Calculated properties

When P on O's site in alpha-SnO (P4/nmm) is calculated with r2SCAN+rVV10, the nearest-neighbour P–Sn distance, charge state -1 is 2.49 Å and the P dopant offset from the lattice site at q = -1 is 0.44 Å.